Calculations on a Ga atom (neighbours O at 1.82, 1.86 and 1.90 Å; H at 1.55 Å; nearest metal Zn at 3.04 Å; 1.55 Å from the defect) at an O vacancy with one H 2.2 Å away (charge -1; as H on metal; the missing O was bonded to 1 Ga and 2 Zn; the metals nearest to the vacant site are In at 1.6 Å, In at 1.8 Å, Ga at 2.5 Å, Zn at 2.6 Å and Zn at 3.2 Å) in amorphous In-Ga-Zn oxide (In:Ga:Zn = 2:1:3) with r2SCAN ΔSCF (remark: not checked against measurements; a learned potential made the glass; the structure isn't a minimum in HSE06; metals trap two of the electrons, and in HSE06 such forms are almost never as stable as charge +1; includes a lasting rearrangement of the glass; without the cell's charged background, about 0.2 eV higher per unit of positive charge) yield a Ga 2p core-level binding energy shift relative to the Ga average in the defect-free film of -0.21 eV.